Simulation summary

clean (100) surface of TiN, reaction Ru(dmbd)(CO)3 → Ru(dmbd)(CO)2* + CO* (Ru(dmbd)(CO)3 = tricarbonyl(2,3-dimethylbutadiene)ruthenium) at a full inhibitor layer of ethanol (bound by EtOH → C2H5O* + ½ H2; 6.7 per nm²), A = 1.78 nm², P = 10 Pa by transition-state theory on optB88-vdW//r²SCAN+rVV10 (remark: not checked against measurements; an unconfirmed saddle; the product can fall back, so it assumes a further step that takes 1 s; with estimated vibrations) => log10(net TOF / s⁻¹) at 150 °C, without competing reactions -25.3, log10(net TOF / s⁻¹) at 250 °C, without competing reactions -23.6, log10(net TOF / s⁻¹) at 350 °C, without competing reactions -22.4
the reaction cyclo[CH2CH2CHCHCH]* → CpH* + H* on Ru(0001) by rev-vdW-DF2 (remark: this method missed its lab check) => forward activation barrier from the adsorbed reactant 0.32 eV
hydrogen-terminated Si(111) surface with one H atom bonded to each topmost Si, reaction Si-H* + SiCl4 → Si-SiCl3* + HCl (ligand exchange on a hydrogen-ended surface), 1.15 nm² supercell by transition-state theory on HSE06-D3(BJ)//r²SCAN+rVV10 (remark: not checked against measurements) => log_10 r for barrier crossing from the gas phase (r in s⁻¹ per unoccupied site, p = 1 Torr, T = 100 °C) -28.0, log_10 r for barrier crossing from the gas phase (r in s⁻¹ per unoccupied site, p = 1 Torr, T = 200 °C) -21.6, log_10 r for barrier crossing from the gas phase (r in s⁻¹ per unoccupied site, p = 1 Torr, T = 300 °C) -17.4, log_10 r for barrier crossing from the gas phase (r in s⁻¹ per unoccupied site, p = 1 Torr, T = 400 °C) -14.4, decadic logarithm of the unimolecular rate constant (s⁻¹) for reaction of the adsorbed complex at 100 °C -21.9, decadic logarithm of the unimolecular rate constant (s⁻¹) for reaction of the adsorbed complex at 200 °C -14.5
the reaction CCO* → C2* + O* on Mo(111) by r²SCAN+rVV10//rev-vdW-DF2 (remark: not checked against measurements) => ΔE_rxn (species adsorbed separately) -1.18 eV
ferroelectric Pca2_1 HfO2(001) film sandwiched between Al(111) electrodes under short-circuit conditions, 8 cation planes thick, fcc Al strained to fit the film, abrupt single-domain model, polarization counted from cubic fluorite, at the interface that the polarization points toward by r²SCAN+rVV10 (remark: not checked against measurements; the electrode is strained by up to 7.3%) => distance between the film's outermost cation plane and the first electrode plane 2.44 Å, buckling of the first electrode layer 0.20 Å, Q_Bader/A of the electrode's nearer half 1.47 e/nm², mean QTAIM charge of the outermost O atoms in the film -1.46 e, furthest extent of the film's oxygen beyond its last cation layer towards the electrode 0.46 Å
4H-SiC(0001), with one H on each top Si atom, etch step (*C)3SiH + Br(g) → (*C)3Si• + HBr(g) (Br• taking H), 0.98 nm² cell by r²SCAN+rVV10 (remark: on the hexagonally stacked one of this polytype's two terraces) => vacuum-aligned HOMO level of the starting slab -6.13 eV, vacuum-aligned LUMO level of the starting slab -3.29 eV, highest occupied eigenvalue of the reacted slab, referenced to the vacuum level, with no gas-phase products present -5.37 eV, vacuum-aligned lowest unoccupied level of the product slab, free of gaseous products -3.63 eV
second transition state in the aqueous cleavage of the Si-C bond of Si(OH)3-CH2OH (a cluster model of a low-k film, as made or after a plasma) by F⁻, 3 further explicit waters, etchant at 1 mol/L, associative path; at this point: Si-C breaks and H transfer by B3LYP-D4/C-PCM => Si–C(leaving group) distance 2.701 Å, modulus of the imaginary frequency ω_i 526 cm^-1
tetragonal polymorph of ZrO2 (P42/nmc) with 6.25% of its cation sites taken by Si and 6.25% by Sn, 0 GPa, Zr28Si2Sn2O64 quasirandom supercell, single configuration by r²SCAN+rVV10 (remark: not checked against measurements; the tetragonal cell is distorted, and is tetragonal only on average) => shortest pseudocubic lattice parameter 5.054 Å, b_pc (a_pc ≤ b_pc ≤ c_pc) 5.064 Å, longest pseudocubic lattice constant 5.253 Å
decomposition of surface-bound CH2CC to surface-bound CHCC and hydrogen adatom on Cu(111) by harmonic transition-state theory on r²SCAN+rVV10//rev-vdW-DF2 (remark: the same calculation in rev-vdW-DF2 missed its lab check on barriers) => log₁₀ of the forward rate constant k_f (s⁻¹) at 200 °C -0.7, log₁₀ of the forward rate constant k_f (s⁻¹) at 300 °C 1.7, log₁₀ of the forward rate constant k_f (s⁻¹) at 400 °C 3.4, log10 of the reverse rate constant in s⁻¹ at 300 °C, per site at unit coverages 6.5
F_O in amorphous In-Ga-Zn-O (In:Ga:Zn = 5:1:3), defect charge +1, fluoride anion with one In–F bond of 2.13 Å and two Zn–F bonds of 2.16 and 2.36 Å by DFT-r2SCAN (remark: a learned potential made the glass) => highest harmonic vibrational frequency of the defect atoms (host fixed) 369 cm^-1, net Bader charge of that fluorine atom -0.79 e
gas-phase reaction Bi(NMe2)3 + HF → BiF(NMe2)2 + HNMe2 by ωB97M-V//PBE0-D3(BJ) (remark: not checked against measurements) => reaction enthalpy change, ΔH_rxn (298 K) -70.5 kJ/mol, ΔG (298 K, 1 bar) -84 kJ/mol, ΔG (500 K, 1 bar) -93 kJ/mol, ΔG (700 K, 1 bar) -101 kJ/mol
H atom transfer from adsorbed Si3H8 to the Si-terminated NiSi2(111) surface, leaving SiH3SiH2SiH2* by r²SCAN+rVV10//rev-vdW-DF2 (remark: not checked against measurements) => ΔE_rxn (species adsorbed separately) -0.94 eV
bare monoclinic HfO2(-111), C atom (bonded to 3 H and C; one of 2 alike) of intact adsorbed Ru(EtCp)2, coverage 0.76 per nm² by HSE06 ΔSCF on r²SCAN+rVV10 geometries (remark: not checked against measurements) => core-level C 1s binding-energy shift (relative to C bonded to 3 H and C in gaseous Ru(EtCp)2) 0.03 eV
α-aluminum oxide in R-3c, #167, complex formed by N replacing O and C replacing Al, charge -1, spin 1/2, about C1 symmetry, nucleus: O with 1 C at 1.44 Å and 3 Al at 1.94 to 2.13 Å, 1.44 Å from the atom with the most spin by r²SCAN on HSE06 geometries (remark: this charge is never the stable one) => e²qQ/h for ¹⁷O -8.65 MHz, spin-up minus spin-down electron count in the atom's Voronoi cell 0.053 electrons
amorphous In-Zn oxide (In:Zn = 1:5), O atom (bonded to 1 In and 3 Zn; 2.73 Å from the defect) at an O vacancy holding two H (charge 0; as two H on metals; the missing O was bonded to 3 In; nearest metals In at 2.0 Å, In at 2.3 Å, In at 2.8 Å, Zn at 3.5 Å and Zn at 3.6 Å) by LAK on r²SCAN geometries (remark: such values missed their lab check; a learned potential made the glass) => ¹⁷O C_Q 3.29 MHz
bare Co(0001), O atom (in ClMoO2; bonded to Mo) of reacted MoO2Cl2 (split into ClMoO2 (on Co) and Cl (on Co)), coverage 1.19 per nm² by r²SCAN on r²SCAN+rVV10 geometries (remark: other products may be lower) => ground-state partial charge on O from Bader analysis -0.80 e, final-state Bader charge of O, including the core-hole charge -0.59 e, Bader electrons gained by the adsorbate upon core-hole creation (overestimates the charge transfer) 0.94
amorphous InGaZnO4 (a-InGaZnO4), In atom (bonded to 6 O; 2.90 Å from the defect) at interstitial H (charge -1; as a hydroxyl; nearest metals Zn at 2.4 Å, Ga at 2.7 Å, In at 2.8 Å, In at 2.9 Å and Zn at 3.3 Å) by DFT-r2SCAN (remark: not checked against measurements; a learned potential made the glass; metals trap two of the electrons, and in HSE06 such forms are almost never as stable as charge +1; includes a lasting rearrangement of the glass; without the cell's charged background, about 0.2 eV higher per unit of positive charge; with the core hole its sign may differ) => ΔE_B(In 1s, initial state) with respect to the pristine-film In average -0.13 eV, defect-induced initial-state shift in the In 1s binding energy of the same atom 0.35 eV
amorphous mixed oxide of indium, gallium and zinc in the atomic proportions 4:2:3, O atom (bonded to 1 In and 2 Zn; 2.86 Å from the defect) at an O vacancy holding two H (charge 0; as two H on metals; the missing O was bonded to 3 In; nearest metals In at 2.0 Å, In at 2.2 Å, In at 2.3 Å, Ga at 3.0 Å and Zn at 3.1 Å) by DFT-r2SCAN (remark: such values missed their lab check; a learned potential made the glass) => ¹⁷O C_Q 4.40 MHz, electric-field-gradient (EFG) asymmetry η 0.48
amorphous SiO2 surface bearing 4.1 OH groups per nm², reaction O-[C4H12NSi]* + AlMe2(OiPr) → O-AlMe(OiPr)* + [C4H12NSi]Me (AlMe2(OiPr) = isopropoxodimethylaluminium) at a full inhibitor layer of bis(dimethylamino)dimethylsilane (bound by SiMe2(NMe2)2 + H* → SiC4H12N* + C2H7N; 2.1 per nm²), A = 1.45 nm², P = 10 Pa by transition-state theory on optB88-vdW//r²SCAN+rVV10 (remark: not checked against measurements; one patch of a glass that a learned potential made; the slab has a lower form; with estimated vibrations) => log10(net TOF / s⁻¹) at 150 °C, without competing reactions -11.6, log10(net TOF / s⁻¹) at 250 °C, without competing reactions -9.8, log10(net TOF / s⁻¹) at 350 °C, without competing reactions -8.8
gaseous Si(NCO)2, name: bis(isocyanato)silicon by ωB97M-V//ωB97X-D3(BJ) (remark: not checked against measurements) => vertical ionisation energy (VIE) 9.66 eV, adiabatic IE 9.14 eV, E(neutral) − E(anion) with both at the neutral equilibrium geometry 0.81 eV, adiabatic electron affinity 1.12 eV, vertical detachment energy (VDE) of the anion 1.35 eV
argutite (germania), Ge monovacancy, charge 0, spin 1, about Cs symmetry, nucleus: O with 2 Ge at 1.73 to 1.77 Å, 2.49 Å from the atom with the most spin by DFT-HSE06 (remark: a lower, rearranged state exists; the state is in doubt; the ground state is unsure) => oxygen-17 hyperfine interaction tensor eigenvalue closest to zero -2.05 MHz, ¹⁷O principal hyperfine coupling constant (middle by magnitude) 3.33 MHz, largest-magnitude principal value of the ¹⁷O hyperfine tensor 4.13 MHz, core spin-polarisation contribution to A_iso(¹⁷O) 1.61 MHz
deprotonation of N2H5⁺ to N2H4 and H⁺ in aqueous solution, ligand, in any protonation state: hydrazine by r²SCAN-D4/SMD//B3LYP-D4 with 12 explicit outer waters (remark: the method's mean absolute error on like measurements is 2.0 log units) => pK_a at 25 °C 5.0
Ga dangling bond (backed by three N) with added OH near the interface of Al2O3 on Al0.25Ga0.75N(0001), distance from interface 1 0.8 Å, within Al0.25Ga0.75N, (0001) Ga-face in contact with Al2O3 by DFT-HSE06 (remark: one site in one model; the site was built around H, so may be tight; a lower structure may be missing; the passivant also bonds to other atoms; not checked against measurements) => passivation reaction energy (negative if exothermic) exchanging atoms with O2 molecules and H2 molecules (Fermi level at mid-gap of Al0.25Ga0.75N) -2.80 eV, passivation reaction energy (negative if exothermic) from H2O, releasing 1/2 H2 (Fermi level at mid-gap of Al0.25Ga0.75N) -0.18 eV
gas-phase fragmentation of the ZrF2Cl2⁻ anion to Cl⁻ and neutral ZrF2Cl by ωB97M-V//ωB97X-D3(BJ) (remark: not checked against measurements) => dissociation energy at 0 K 2.61 eV
aniline adsorbed on bare W(110), coverage 0.88 per nm², intact by r²SCAN+rVV10 => total Bader charge summed over the adsorbate atoms, net of nuclear charge -1.12 e, adsorbate-induced work function change -1.30 eV
orthorhombic hafnium disilicide in Cmcm, #63, antisite disorder, long-range order parameter S = 0.76, with 1 fully ordered and 0 fully disordered by r²SCAN on PBEsol geometries (remark: the lattice partly rebuilt itself on relaxing) => density of states at the Fermi level 0.30 states/(eV atom), energy per atom relative to the perfect crystal 0.233 eV/atom
amorphous In2O3 (a-In2O3), O atom (bonded to 4 In; 3.79 Å from the defect) at an O vacancy holding two H (charge 0; as two H on metals; the missing O was bonded to 4 In; nearest metals In at 1.8 Å, In at 2.4 Å, In at 2.5 Å, In at 3.1 Å and In at 3.7 Å) by LAK on r²SCAN geometries (remark: such values missed their lab check; a learned potential made the glass) => ¹⁷O C_Q -2.53 MHz
aluminum nitride, Al monovacancy, charge -1, spin 1, about Cs symmetry, nucleus: Al with 4 N at 1.87 to 1.89 Å, 1.87 Å from the atom with the most spin, mean of 2 alike by DFT-HSE06 (remark: the isotropic part lacks core polarization) => aluminum-27 A-tensor principal value closest to zero -13.2 MHz, intermediate-magnitude principal component of A(²⁷Al) -14.7 MHz, aluminum-27 A-tensor principal value with the largest magnitude -15.1 MHz
phosphorus substituting for selenium in a free-standing black-phosphorus-like puckered SnSe monolayer by dielectric-dependent range-separated hybrid r²SCAN => thermodynamically stable charge state with the Fermi level at mid-gap -1 e, most positive thermodynamically stable charge 1 e, q_min (stable charge states) -1 e
[Ta(C2O4)(OH)3(H2O)] = [Ta(C2O4)(OH)4]⁻ + H⁺ in aqueous solution, ligand, in any protonation state: oxalate by ωB97M-V/C-PCM//B3LYP-D4 with no outer waters and a literature proton hydration energy (remark: the same calculation in ωB97M-V/SMD missed its lab check) => pK_a at 25 °C -2.2
the gas-phase reaction Hf(NEt2)(OMe)3 → Hf(NHEt)(OMe)3 + C2H4 by ωB97M-V//PBE0-D3(BJ) (remark: not checked against measurements) => enthalpy of activation, ΔH‡, at T = 298 K for one step 274.6 kJ/mol, single-step Gibbs free energy barrier at 298 K and 1 bar 276 kJ/mol, single-step Gibbs free energy barrier at 500 K and 1 bar 276 kJ/mol, single-step Gibbs free energy barrier at 700 K and 1 bar 276 kJ/mol
missing oxygen atom near the interface of o-Hf0.5Zr0.5O2(100) on a-SiO2, 3.3 Å from interface 2 in a-SiO2, coordinated by 2 Si by DFT-HSE06 (remark: one site in one model; a metastable level; this method missed its lab check; includes rebonding) => vertical level above valence band of orthorhombic Hf0.5Zr0.5O2 (charge +1 to 0) 3.13 eV, ionic relaxation energy in charge state 0 after a vertical transition from charge state +1 2.33 eV, configuration coordinate displacement ΔQ for the +1/0 transition 3.5 amu^½ Å